| crystal | space group | system | theory | result |
|---|---|---|---|---|
| hexagonal CdLi$_{2}$Si | P6$_{3}$/mmc | - | Meep, on r2SCAN+rVV10 | wire-grid extinction ratio at 365 nm 38.5 dB; wire-grid transmittance at 365 nm 64 % |
| Hg | Im-3m | - | DFT (r2SCAN) | magnetic moment 0.0 μB/atom |
| tetragonal ZnLa$_{2}$BaO$_{5}$ | I4/mcm | temperature: 300 | Boltzmann equation in PET-MAD, on a structure that the potential relaxed and DFT didn't | share of the lattice thermal conductivity that is tunnelling between modes at 300 K by the Boltzmann equation in a learned potential 20.36 %; share of the heat-carrying phonons' scattering that is by four-phonon collisions at 300 K by the Boltzmann equation in a learned potential 8.1 %; free path beyond which half of the heat is carried at 300 K by the Boltzmann equation in a learned potential 8.9 nm; lattice thermal conductivity along a at 300 K by the Boltzmann equation in a learned potential 2.38 W/(m K); lattice thermal conductivity along b at 300 K by the Boltzmann equation in a learned potential 2.38 W/(m K); lattice thermal conductivity along c at 300 K by the Boltzmann equation in a learned potential 2.69 W/(m K) |
| cubic BiLa$_{4}$Se$_{3}$ | Pm-3m | - | r2SCAN+rVV10, for the best-conducting or the mean polarisation | energy of the lowest plasmon for the best-conducting or the mean polarisation 1.64 eV |
| trigonal Zn$_{3}$CdMg$_{2}$Sr$_{3}$Sb$_{6}$ | P31m | - | DFT (r2SCAN) | volume 29 Å³/atom |
| tetragonal Ga$_{4}$Si$_{3}$O$_{12}$ | I-42d | temperature: 300 | DFT (r2SCAN) | lattice thermal conductivity along c at 300 K by the Boltzmann equation in r2SCAN 7.99 W/(m K) |
| orthorhombic LiPo$_{4}$Te$_{3}$ | Pbam | wavelength: 633, thickness: 10 | DFT (r2SCAN) | least plasma energy over polarisations 4.34 eV; ratio of the second-greatest to the greatest of the three principal plasma energies 0.53; width of the clear window above the lowest plasmon 0.16 eV; reflectance at 633 nm 94 %; plasmonic quality −ε1/ε2 at 633 nm 6.20; lightness L* 98 |
| (0001) AlB2-type Ga$_{2}$Ba surface | - | - | r2SCAN+rVV10 | work function 1.6 eV |
| tetragonal PaGeSb | P4/nmm | - | DFT-PBEsol | shear modulus 32 GPa; Young's modulus 87 GPa |
| (101) orthorhombic SnRb$_{2}$Br$_{2}$F$_{2}$ surface | Pnma | - | r2SCAN+rVV10 | surface energy 0.2 J/m2 |
| triclinic ThAlGa$_{3}$BaN$_{6}$ | P1 | - | DFT-PBEsol | calculated least direct gap 2.24 eV |
| Pb2FeOsO6 | Imma | (001) surface | DFT (r2SCAN) | surface energy 0.8 J/m2 |